orthorhombic Be$_{2}$SbN$_{3}$ (#36), at 10 gigapascals by r2SCAN+D3(BJ) -> volume 9.1 Å³/atom
rhombohedral GaIn$_{4}$As$_{3}$P$_{2}$ (#160) by PBEsol (remark: without LO-TO splitting) -> highest zone-center phonon frequency 319 cm-1